When Cu2Te2O5Br2 in P-4 is calculated with r²SCAN, the copper phonon band centre is 193 cm-1, the tellurium phonon band centre is 173 cm-1, the bromine phonon band centre is 95 cm-1 and the oxygen phonon band centre is 425 cm-1.